Co(CH2CHCH2)(CO)3 adsorbed on Co/Si-terminated CoSi(100) precovered with 14.1 Si per nm², 1.56 nm² cell | rev-vdW-DF2 (remark: the surface itself rearranges) | shortest Co–Si bond length between adsorbate and surface 2.59 Å | shortest C–Si bond length between adsorbate and surface 1.95 Å